DFT results

With r2SCAN+rVV10, we obtain for the reaction Si-H* + Ru(acac)2(CO)2 → Si-Ru(acac)(CO)2* + Hacac (Ru(acac)2(CO)2 = bis(acetylacetonato)dicarbonylruthenium) on Si(100)-(2×1), with one H on each dimer atom (2.36 nm² cell) a Ru–Si bond length of the newly formed bond in the product of 2.37 angstrom.

With r2SCAN+rVV10, we obtain for the reaction CoCp(CO)2 → Co(C5H5)(CO)* + CO* (CoCp(CO)2 = dicarbonyl(cyclopentadienyl)cobalt) at a full inhibitor layer of aniline (bound by aniline → C6H6N* + ½ H2; 2.0 per nm²) on bare Co(0001) slab (surface cell area 1.47 nm²) (remark: the inhibitors move aside, over an unknown barrier) a q_B(reacting C, TS) from Bader charge analysis of 0.46 e.

With transition-state theory on rev-vdW-DF2//r2SCAN+rVV10, we obtain for the reaction Ru(C6H6)(chd·H)* + H2 → RuH(C6H6)* + chd·H2 on amorphous HfO2 (6.7 OH per nm²) after chemisorption of Ru(C6H6)(chd) as O-Ru(C6H6)(chd·H)* at O-H* sites, with no ligand released (1.19 nm² periodic slab, gas held at 10 Pa) (remark: not checked against measurements; a lower path may exist; one patch of a glass that a learned potential made; other bonds change too) a log10(net TOF / s⁻¹) at 150 °C, without competing reactions of -5.6, a log10(net TOF / s⁻¹) at 250 °C, without competing reactions of -3.9, a log10(net TOF / s⁻¹) at 350 °C, without competing reactions of -2.8 and a log10(net TOF / s⁻¹) at 450 °C, without competing reactions of -1.9.

With transition-state theory on rev-vdW-DF2//r2SCAN+rVV10, we obtain for the reaction [C4H10N]* + MoO2Cl2 → Cl* + [C4H10N]MoO2Cl* at a full inhibitor layer of butylamine (bound by BuNH2 → C4H10N* + ½ H2; 5.6 per nm²), less one molecule per cell, on bare TiN(100) (1.78 nm² cell, gas at 10 Pa) (remark: not checked against measurements; from a constrained structure, not a true saddle; no saddle was found; with estimated vibrations) a log10(forward TOF / s⁻¹) at 400 °C, without the back reaction of 4.2.